DFT results

compound & symmetry & system & method & remark & surface formation energy [J/m2] \\
\hline
Hf2N & Pnnm & (001) surface, 8.0 Å film & hybrid DFT (HSE06) & doubtful: it includes the strain energy of another functional's geometry & 2.53 \\